DFT results

We ran PBEsol on Cu6Zn [R-3m, no. 166] (biaxial ε∥ = +1.5%, (0001) plane) and found that its average volume per atom is 11.9 Å3/atom.
We ran PBE on Fe2B2Si [Cmcm, no. 63] and found that its average volume per atom is 9.2 Å3/atom.
When HfTi5C3N3 [Cm, no. 8] is calculated with WC, the average volume per atom is 10.1 Å3/atom.
When Cs2BaV4O12 [P4/mmm, no. 123] is calculated with TPSS, the average volume per atom is 20.3 Å3/atom.
We ran LDA on Sr2TiMnO6 [P4/mmm, no. 123] (remark: not the ground state) and found that its average volume per atom is 11.0 Å3/atom.
When AuCuSn2 [P3m1, no. 156] (ε_[0001] = -2%, uniaxial) is calculated with LDA, the average volume per atom is 19.7 Å3/atom.
We ran MACE-MPA-0 (machine-learned potential) on ScInN2 [P3m1, no. 156] (biaxial ε∥ = +3.6%, (0001) plane) and found that its average volume per atom is 15.4 Å3/atom.
We ran PET-MAD-S 1.6 (machine-learned potential) on Y4AlN5 [R-3m, no. 166] and found that its average volume per atom is 13.4 Å3/atom.